Calculated properties

* Sr2Ca2Zn3 (space group R-3m), neutral Zn vacancy (11-fold site), 28-atom cell: GAM density of states within about 0.4 eV of the Fermi energy 0.850 states/eV per atom